First-principles data

Compound, Space group, System, Functional, Remark, Surface energy [J m-2], experimental value
rhombohedral LaAgO2(11-20) surface, R-3m, 5.7 Å slab, PBE+D3(BJ), doubtful: it includes the strain energy of another functional's geometry, 0.94, -
cubic CsI(001) surface, Fm-3m, 15.3 Å slab, GGA-PBEsol, -, 0.08, -
rutile MgF2(001) surface, P42/mnm, 7.5 Å slab, r²SCAN+D3(BJ), doubtful: it includes the strain energy of another functional's geometry, 1.34, -
orthorhombic MoB4(110) surface, Immm, 10.1 Å slab, PET-OMAD-S (machine-learned potential), -, 2.28, -
orthorhombic NbWMo(100) surface, Fmm2, 4.8 Å slab, GGA-PBEsol, -, 3.57, -
tetragonal WSi2(001) surface, -, 7.8 Å slab, rev-vdW-DF2, doubtful: it includes the strain energy of another functional's geometry, 2.66, -
orthorhombic tridymite (SiO2), C2221, "(110) slab, 8.8 Å slab", DFT-LDA, doubtful: it includes the strain energy of another functional's geometry, 1.62, "SiO2 (amorphous): mean surface energy = 0.259 J/m² (296 K, heat of solution)"
monoclinic CoPtSi2(001) surface, P21, 4.7 Å slab, GGA-PBEsol, -, 1.03, -